Crystal; Space group; Case; Theory; Remark; Result
gaseous InMe2(iBu); -; name: isobutyldimethylindium; G0W0@ωB97X-D3(BJ)//ωB97X-D3(BJ); -; binding energy of occupied level 1 counted down from the HOMO, degenerate levels counted once 8.8 eV
ZB GaAs; -; pair made of an As-on-Ga antisite and N replacing As, charge 0, C3v symmetry, local vibrational mode: the highest of 2, 2-fold degenerate; HSE06 at r²SCAN's lattice; -; harmonic vibrational frequency (64-site supercell, single k-point) 639 cm⁻¹
the reaction dmap* + CH3CH2OH* → Hdmap* + CH3CH2O* on Cu(111); -; Hdmap: 1-dimethylamino-2-propanol, dmap: 1-dimethylamino-2-propoxide; RPBE//rev-vdW-DF2; not checked against measurements; ΔE_rxn (species adsorbed separately) 0.08 eV
cubic AlAs; -; Zn in an interstitial position, at the energy minimum of the migration path; r2SCAN meta-GGA; not checked against measurements; "relaxation volume (charge state +2, electron reservoir at the VBM) 12.6 Å^3; relaxation volume in charge state +2 with the Fermi level at the conduction band minimum 6.3 Å^3"
formation of CH3CH(CH3)O* and H* from CH3CH(CH3)OH* on the Rh(111) slab with EtCp preadsorbed at a surface density of 1.9 nm⁻²; -; 1.57 nm² of surface per periodic cell; r²SCAN+rVV10//rev-vdW-DF2; "the same calculation in rev-vdW-DF2 missed its lab check on clean surfaces' barriers; the slab's lower magnetic state isn't used; it binds differently on the clean surface; the clean surface's cell may differ in width"; transition-state energy relative to that on the clean surface, both referenced to the gas phase 0.05 eV
HfC; Fm-3m; Ag replacing C; RPBE on r²SCAN geometries; not checked against measurements; solution energy of Ag relative to bulk Ag and diamond 5.03 eV
CH2C(a) → CH2(a) + C(a), CoAl(110), Al/Co termination; -; -; harmonic transition-state theory on rev-vdW-DF2; this method missed its lab check on barriers; log₁₀(k_−1/s⁻¹), reverse step, per site with θ = 1 for each reacting adsorbate, T = 300 °C -0.2
α-Al2O3; R-3c; interstitial W, net spin 2 μB at charge +2 and 1 μB at charge +1; r2SCAN meta-GGA; -; "configuration coordinate displacement ΔQ for the +2/+1 transition 1.03 amu^½ Å; ΔR_max between charge states +2 and +1 0.07 Å"